Calculated properties

rhombohedral Nb2AgRbO6 (R3m) was studied in r²SCAN, of the electrons alone, where its refractive index equals 2.308 and its Δn equals 0.125.
Within r2SCAN, tetragonal Sn2Mg2ScLi (P-4m2) is found to have a theoretical min. direct gap of 1.47 eV.
Within LDA, cubic AuPdNb6 (Pm-3) is found to have an E_form of -0.16 eV per atom.
Within r²SCAN, at 0 K, by one route, orthorhombic Ag3GeS3Cl (Cmc21) is found to have a P_sp of 44.7 μC/cm².
tetragonal GaCoLa2O6 (P4/m) was studied in r²SCAN+U, where its bulk modulus B_0 equals 198 GPa.
Within PBEsol, from the optical spectrum, hexagonal TlHgCa (P-6m2) (wavelength: 633, thickness: 10) is found to have a plasma frequency ω_p of the free electrons of 5.60 eV.
Ca3Co4Ge4 (I-43m) was studied in r2SCAN, where its density equals 5.58 g/cm³, its cohesive energy (E_coh) equals 4.13 eV per atom and its D(E_F) equals 0.522 per eV per atom.
cubic TiK4O4 (P-43m) was studied in r2SCAN, where its average electron effective mass equals 0.62 m_e.